Calculations on beta-Sn in I41/amd (+2% biaxial strain in the (001) plane) with GFN1-xTB (tight binding) yield an E(ε) − E(0) of 13.67 meV atom⁻¹ and an avg. in-plane stress (+ = tension) of 4.778 GPa.
With PET-MAD-S 1.6+D3(BJ) (machine-learned potential), we obtain for In₃GaTe₂Se₂ in Cm, monoclinic (uniaxial strain ε = -1.5% along [100]) an E(ε) − E(0) of 0.578 meV atom⁻¹ and a uniaxial normal stress (compression negative) of -0.430 GPa.
With PBEsol, we obtain for Sr₂MgWO₆ in Fm-3m, cubic (+3.6% biaxial strain parallel to (001)) an E(ε) − E(0) of 24.56 meV atom⁻¹ and an avg. in-plane stress (+ = tension) of 8.619 GPa.
Calculations on WMoN₂ in P6₃/mmc, hexagonal (+3% biaxial (0001) strain at constant perpendicular cell length) with r2SCAN (remark: doubtful) yield an E(ε) − E(0) of 45.85 meV atom⁻¹.